r2SCAN meta-GGA run on calcium thorium sulfide (Ca₂ThS₄) (Cmmm), uniaxial strain ε = -4.5% along [001] (remark: without LO-TO splitting) finished: maximum zone-center phonon frequency (no LO-TO splitting) = 293 cm^-1
GGA-PBEsol run on In₄Sb₃Bi (P-43m), under biaxial strain of +4.5% in the (001) plane, other dimensions fixed finished: energy difference ΔE with respect to the unstrained lattice = 35.61 meV atom⁻¹, mean biaxial stress (tension positive) = 3.258 GPa
GGA-PBEsol run on potassium rhodium telluride (KRhTe₂) (R-3m) finished: formation energy from the elements = -0.61 eV per atom
PBEsol+SOC run on Mn-Fe-Ni compound Mn₄FeNi₃ (Fmm2) finished: DOS within ~0.4 eV of E_F = 1.390 states/eV per atom, maximum local spin moment = 0.054 Bohr magnetons, largest absolute orbital contribution to an atom's magnetic moment = 0.002 Bohr magnetons
MACE-MPA-0 (machine-learned potential) run on strontium magnesium sulfide (SrMgS₄) (I222) finished: lowest zone-center optical phonon frequency (negative if imaginary) = 83.23 cm^-1
PET-MAD-S 1.6 (machine-learned potential) run on ZnO (P63mc) finished: V/N = 11.8 Å³/atom
GGA-PBEsol run on CaTiTeO₆ (P312) finished: V/N = 12.8 Å³/atom
r2SCAN meta-GGA run on Pb₆SiO₈ (F-43m) finished: V/N = 20.1 Å³/atom
GGA-PBEsol run on ordered GeAs₀.₂₅P₀.₇₅ (I4mm) finished: V/N = 18.1 Å³/atom
GGA-PBEsol run on Ag₂CdSnSe₂Te₂ (Fmm2) finished: V/N = 29.9 Å³/atom
HSE06 hybrid DFT run on YAuSTe (R-3m) finished: formation energy from the elements = -1.25 eV per atom
MS-B86bl run on Sc₂GeS (R-3m) (remark: doubtful: it includes the strain energy of another functional's geometry) finished: formation energy from the elements = -1.35 eV per atom